An ordered monolayer of the thiol C4H10S (R-SH → RS* + ½ H2, R = butyl) on bare CoSi2(111), ending in a Si-Co-Si trilayer (2-molecule cell, 4.1 molecules/nm²) was studied in BEEF-vdW on rev-vdW-DF2 geometries (remark: this kind of calculation missed its lab check; such changes were mostly too negative), where its change in work function on coating equals -1.77 eV.
Within HSE, hydrogen interstitial (H_i) in a-In-Mg-Zn-O with In:Mg:Zn = 3:1:2 (average of 3 sites, each surrounded by 1 In + 1 Zn) (remark: a learned potential made the glass; not checked against measurements; in r2SCAN it would probably ionise first at some sites) is found to have a lowest single-hop barrier (charge -1, H moves among the metals) of 0.70 eV.
Within r2SCAN with a full core hole, an O atom (neighbours Ga at 1.82 Å (which has 4 O), Ga at 1.86 Å (5 O), Ga at 2.16 Å (5 O)) in Ga2O3 (amorphous) (no defects, quench no. 6, restructured to lower energy, spectral broadening 1 eV, energy calibration based on the experimental peak position of ZnO) (remark: not checked against measurements; a learned potential made the glass) is found to have a peak cross-section of the O K-edge absorption (1st of 3 peaks) of 0.97 Mb, a peak cross-section of the O K-edge absorption (2nd of 3 peaks) of 0.78 Mb and a peak cross-section of the O K-edge absorption (3rd of 3 peaks) of 0.35 Mb.
Within PBEsol on HSE06 geometries, Ti-site Ni in tetragonal strontium titanate (I4/mcm) (charge -1, spin 1/2, about C1 symmetry, nucleus: O with 1 Ti at 1.84 Å, 1 Ni at 2.05 Å and 4 Sr at 2.66 to 2.76 Å, 2.05 Å from the atom with the most spin, mean of 2 alike) (remark: some of the distortion may be the host's own) is found to have an isotropic ¹⁷O hyperfine coupling a of -63.6 MHz, an axial ¹⁷O hyperfine coupling b (A∥ = a + 2b) of -15.5 MHz, a quadrupole coupling eQVzz/h of ¹⁷O of -1.78 MHz and a net spin on the atom (in its Voronoi cell) of 0.096 electrons.
Within HSE06 on r2SCAN geometries, an O atom (bonded to 2 In and 2 Zn; 3.34 Å from the defect) at an O vacancy with one H 2.2 Å away (charge -1; as H on metal; the missing O was bonded to 2 In and 2 Ga; the metals nearest to the vacant site are In at 1.5 Å, Zn at 1.7 Å, In at 2.3 Å, Ga at 2.8 Å and Ga at 3.7 Å) in amorphous In-Ga-Zn oxide (In:Ga:Zn = 4:2:3) (remark: such values missed their lab check; a learned potential made the glass; metals trap two of the electrons, and in HSE06 such forms are almost never as stable as charge +1) is found to have a quadrupole coupling C_Q of ¹⁷O of -1.77 MHz.
the gas-phase dissociation Ti(NHMe)(NMe2)3⁻ → Ti(NMe2)3⁻ + NHMe was studied in ωB97M-V//ωB97X-D3(BJ) (remark: not checked against measurements; a ground state's spin is unsure), where its dissociation energy at 0 K equals 3.90 eV.
Within RPBE on rescaled rev-vdW-DF2 geometries, Pd substituting for one Si atom at a depth of 3.0 Å in Co/Si-terminated CoSi(100) (remark: the same calculation in rev-vdW-DF2 missed its lab check on pure metals; the clean slab may be magnetic) is found to have a substitution energy (Pd taken from solid Pd, Si returned to solid Si) of 2.05 eV.
Li interstitial at the Lomer dislocation in cubic germanium (Fd-3m) (Burgers vector 1/2⟨110⟩, line along ⟨110⟩, glide plane (001), core structure: 5/7 ring, one defect per 16.1 Å of line) was studied in r²SCAN (remark: the crystal between the cell's cores is strongly sheared), where its distance from Li to its nearest atom (in the bulk, charge +1) equals 2.54 Å and its Löwdin charge of Li (in the bulk, charge +1) equals 0.75 e.
Within LAK with a full core hole on r2SCAN geometries, an O atom (neighbours In at 2.00 Å (which has 5 O), In at 2.07 Å (5 O), In at 2.12 Å (5 O)) in In2O3 (amorphous) (undefected host, quenched structure no. 5, broadening width 1 eV, energies corrected to reproduce the experimental peak in ZnO) (remark: such values missed their lab check; a learned potential made the glass) is found to have an onset of the O K-edge absorption (where the cross-section reaches 0.25 Mb) of 531.14 eV, a centroid of the O K-edge absorption (over 528 to 548 eV) of 538.32 eV, a peak energy of the O K-edge absorption (1st of 4 peaks) of 532.9 eV, a peak energy of the O K-edge absorption (2nd of 4 peaks) of 537.0 eV, a peak energy of the O K-edge absorption (3rd of 4 peaks) of 540.1 eV and a peak energy of the O K-edge absorption (4th of 4 peaks) of 545.2 eV.
Within TASK on r2SCAN+rVV10 geometries, S-site-doped 2H-MoS2 (P63/mmc) with an atomic ratio Te/(S + Te) of 1% (3.7×10²⁰ cm⁻³) (bulk layered host at its undoped r2SCAN+rVV10 lattice constants, regularly spaced neutral dopants, without spin-orbit effects) (remark: not checked against measurements) is found to have a number of free carriers per dopant in the host's bands of 0.00.
the elementary step MoOCl4* → MoCl4* + O* on the Si termination of Mo3Si(110) at 14.8 nm⁻² H precoverage (surface cell area 1.35 nm²) was studied in harmonic transition-state theory on optB88-vdW//rev-vdW-DF2 (remark: the same calculation in rev-vdW-DF2 missed its lab check on clean surfaces' barriers; the saddle has no imaginary mode on a rigid slab; the layer rearranges into a higher form than its reference, and a lower one may exist; any barrier to entering the layer is left out; the saddle is mainly another motion than the bond's breaking; may be too fast, as any rise to the separated fragments isn't counted), where its log10 of the reaction probability per collision from the gas (300 °C, if the layer doesn't block it) equals 0.0.
Within harmonic transition-state theory on rev-vdW-DF2, the reaction SiHCl3* → SiHCl2* + Cl* on Si-terminated C54-TiSi2(111) precovered with 5.9 I per nm² (1.36 nm² cell) (remark: this method missed its lab check on clean surfaces' barriers; the surface itself rearranges; an adsorbed state may be short-lived; the layer has a lower arrangement that the search missed; only an estimate, as no saddle converged) is found to have a log10 of the backward rate constant in s⁻¹ (300 °C, per site at unit coverages) of -1.3.
Interstitial Ni in galena (PbS) (Fm-3m) was studied in r2SCAN+rVV10 (remark: a lower state may be missing), where its unpaired electrons (charge +2) equals 2, its unpaired electrons (charge +1) equals 1, its unpaired electrons (charge 0) equals 0.0, its local moment on the Ni atom (charge +2, in its PAW sphere) equals 1.22 μB and its local moment on the Ni atom (charge +1, in its PAW sphere) equals 0.77 μB.
Ir on Zn's site in MgZnO2 (Pmc21) (an ordered alloy) was studied in HSE, where its distance from the Ir atom to its nearest neighbour, O (charge 0) equals 2.07 Å, its displacement of the Ir atom from the lattice site (charge 0) equals 0.17 Å, its distance from the Ir atom to its nearest neighbour, O (charge -1) equals 1.93 Å and its displacement of the Ir atom from the lattice site (charge -1) equals 0.63 Å.
Within r2SCAN+rVV10//rev-vdW-DF2, Ni(CH2CHCH2)Cp adsorbed on Al/Ni-terminated NiAl(110) precovered with 2.1 CH3CH(CH2)CH3 per nm² (surface cell area 0.94 nm²) (remark: the same calculation in rev-vdW-DF2 missed its lab check on clean surfaces) is found to have a formation energy (against Ni(CH2CHCH2)Cp(g)) of -0.84 eV and a change in adsorption energy from the clean surface (positive if weaker) of -0.17 eV.
Pb-site Ir in tetragonal perovskite lead titanate was studied in HSE, where its distance from the Ir atom to its nearest neighbour, O (charge +3) equals 1.90 Å, its displacement of the Ir atom from the lattice site (charge +3) equals 0.60 Å, its distance from the Ir atom to its nearest neighbour, O (charge +2) equals 1.88 Å, its displacement of the Ir atom from the lattice site (charge +2) equals 1.23 Å, its distance from the Ir atom to its nearest neighbour, O (charge +1) equals 1.95 Å and its displacement of the Ir atom from the lattice site (charge +1) equals 1.21 Å.
Within rev-vdW-DF2, an ordered monolayer of the amine C6H7N (R-NH2 → RNH2*, R = phenyl) on clean Ir(111) (2-molecule cell, 5.24 molecules/nm²) (remark: not checked against measurements; a thicker slab probably binds a little more strongly; not every molecule is bonded to the surface) is found to have a reaction energy per molecule (from the uncoated surface and the gas, negative if favourable) of -1.00 eV and a reaction energy per area (from the uncoated surface and the gas, negative if favourable) of -5.3 eV/nm².
Within G0W0@ωB97X-D3(BJ)//ωB97X-D3(BJ), gaseous Ga(NH2)2 (name: diamidogallium) (remark: not checked against measurements) is found to have a binding energy of occupied level 7 (counted from the highest, with levels of like energy grouped) of 12.9 eV, a binding energy of occupied level 8 (counted from the highest, with levels of like energy grouped) of 14.9 eV, a binding energy of occupied level 9 (counted from the highest, with levels of like energy grouped) of 15.4 eV, a binding energy of occupied level 10 (counted from the highest, with levels of like energy grouped) of 16.1 eV, a binding energy of occupied level 11 (counted from the highest, with levels of like energy grouped) of 16.3 eV and a binding energy of occupied level 12 (counted from the highest, with levels of like energy grouped) of 25.1 eV.
the aqueous cleavage of the Si-O bond of SiF3-OSiH3 (a cluster model of SiO2) by acid hydrolysis with H3O⁺ (6 further explicit waters, etchant at 1 mol/L, associative path) was studied in ωB97M-V/SMD//B3LYP-D4 (remark: this method missed its lab check; rough, as its top isn't a saddle; probably too high, as the hydronium must stay beside the bond), where its gas-phase electronic part of the Gibbs energy barrier at 25 °C equals 11.6 kJ/mol, its continuum solvation part of the Gibbs energy barrier at 25 °C equals -27.1 kJ/mol, its zero-point part of the Gibbs energy barrier at 25 °C equals 3.7 kJ/mol, its thermal enthalpy part of the Gibbs energy barrier at 25 °C equals -0.5 kJ/mol and its entropic (-TΔS) part of the Gibbs energy barrier at 25 °C equals 54.9 kJ/mol.
Within PBE0-D3(BJ)/SMD//B3LYP-D4, NH2O⁻ attack in aqueous solution that breaks the Si–Si bond of SiF2-Si on a (100)-type edge of a ten-atom silicon cage passivated with hydrogen (plus 3 explicit H2O, etchant conc. 1 M, proceeding associatively) (remark: this method missed its lab check; no saddle was found, so a constrained structure stands in for it) is found to have a Gibbs energy of the first transition state relative to the separated reactants (Si-O forms, 25 °C) of 34.4 kJ/mol and a Gibbs energy of the fourth transition state relative to the separated reactants (Si-Si breaks, 25 °C) of -23.2 kJ/mol.
The etch step SF6(g) → 2 F (each on 2 Ru) + SF4 (on 1 Ru), where the SF4 is held only through its F, with no bond from its S to the surface (SF6 breaking its S-F bond) on clean Ru(10-10) (0.92 nm² surface cell) was studied in r2SCAN+rVV10 (remark: its electronic state is in doubt; r2SCAN+rVV10's magnetism here may be an artefact), where its zero-point correction to the activation barrier (from the adsorbed state) equals -0.10 eV and its zero-point correction to the adsorption energy before reaction equals 0 eV.
Si-site Sc in beta-silicon nitride (P63/m) (charge 0, spin 1/2, about Cs symmetry, nucleus: N with 3 Si at 1.71 to 1.74 Å, 2.74 Å from the atom with the most spin, mean of 2 alike) was studied in DD-PBE0 on HSE06 geometries, where its isotropic ¹⁴N hyperfine coupling a equals 0.36 MHz, its axial ¹⁴N hyperfine coupling b (A∥ = a + 2b) equals 1.43 MHz, its quadrupole coupling eQVzz/h of ¹⁴N equals -2.28 MHz and its net spin on the atom (in its Voronoi cell) equals 0.021 electrons.
NMe3 adsorbed on bare monoclinic HfO2(-111) (undissociated, 0.76 molecules/nm²) was studied in rev-vdW-DF2//r2SCAN+rVV10, where its adsorption energy (negative if bound) equals -1.29 eV.
zinc blende ZnO with Y on 12.5% of the cation sites and compensating vacancies on 6.25% of the cation sites (stress-free, one quasi-random Zn39Y6O48 cell) was studied in LDA (remark: the same calculation in HSE06 missed its lab check), where its calculated band gap (counting any defect levels) equals 1.09 eV.
Within r2SCAN+rVV10, interstitial H near the interface of amorphous SiO2 on monolayer MoS2 (0.4 Å into the monolayer MoS2 from interface 2, bonded to 1 O at charge +1, bonded to 1 S at charge -1) (remark: one site in one model; a metastable level in HSE06; the same calculation in HSE06 missed its lab check) is found to have a transition level above valence band of monolayer MoS2 (0/-1) of 1.56 eV.
Within RPBE on rescaled r2SCAN geometries, a suspended (101)-oriented film, 0.66 nm in thickness, of tetragonal diplatinum silicide (I4/mmm) (6 atomic layers, Pt termination top and bottom, bulk-truncated d_12(Pt–Si) = 0.82 Å) is found to have a density of states at the Fermi level of 0.223 states/(eV atom).
An H atom (neighbours Zn at 1.66 Å (which has 3 O), In at 2.37 Å (5 O); nearest O at 2.57 and 2.64 Å) at an O vacancy with one H 2.5 Å away (charge -1; as H on metal; the missing O was bonded to 1 In and 3 Zn; the metals nearest to the vacant site are In at 1.6 Å, Zn at 1.8 Å, Zn at 1.8 Å, Zn at 2.1 Å and In at 3.4 Å) in amorphous In-Zn oxide (In:Zn = 1:2) was studied in LAK on r2SCAN geometries (remark: such values missed their lab check, which had only other elements; a learned potential made the glass; it may ionize in a larger cell; metals trap two of the electrons, and in HSE06 such forms are almost never as stable as charge +1), where its quadrupole coupling C_Q of ²H equals 0.050 MHz and its field-gradient asymmetry η equals 0.14.
Within HSE, B-site Si complexed with a vacant N site in h-boron nitride (P63/mmc) (at the measured lattice, charge +1, spin 1/2, about C2 symmetry, nucleus: B with 3 N at 1.42 to 1.45 Å, 2.48 Å from the atom with the most spin, mean of 2 alike) (remark: in a test radical the isotropic part was over 25% off the all-electron value) is found to have an isotropic ¹¹B hyperfine coupling a of 7.48 MHz and an axial ¹¹B hyperfine coupling b (A∥ = a + 2b) of 1.16 MHz.
AlAs (F-43m) with O on 3.12% of the As sites (6.8×10²⁰ cm⁻³) (periodic array of neutral dopants, at the undoped r2SCAN lattice, site symmetry 3m, no spin-orbit coupling) was studied in r²SCAN (remark: not checked against measurements; one dopant per cell can't show mixed charge states), where its number of free carriers per dopant in the host's bands equals 0.00.
Within a mean-field microkinetic model on RPBE//rev-vdW-DF2 (worse than guessing on published processes), thermal ALD of HfSi on HfSi(210) with Si termination (lattice axes b < c < a), Hf(N(CH3)2)4 then Si3H8 (doses: 10 Pa for 2 s then 100 Pa for 10 s, with 5 s purges) (remark: this model missed its lab check; growth from the precursor alone may be false; the model has no sink for the precursor's carbon, so any that stays limits growth; saturation is unsure, as dense layers rebuild the surface; no growth of HfSi; that may be false, as this functional puts deposition too far uphill) is found to have a net Hf growth per cycle (400 °C) of 0.00 atoms/nm² and a net Si growth per cycle (400 °C) of 0.00 atoms/nm².
Within r2SCAN with HSE06 band edges, interstitial Mn in cubic ordered ZnSe0.25S0.75 (P-43m) (alloy with ordered site occupancies, growth conditions best suited to forming the defect, μ_Mn − μ_Mn(elemental) = -0.45 eV) (remark: a lower state may be missing; the defect may not keep this charge in a larger cell; not checked against measurements) is found to have a formation energy with Fermi level at valence band top (charge -2) of 10.35 eV.
Ge-site Mn in cristobalite-like germanium diselenide (I-42d) was studied in HSE (remark: this method missed its lab check on levels), where its emission width at 300 K (hole capture at charge -2) equals 0.28 eV.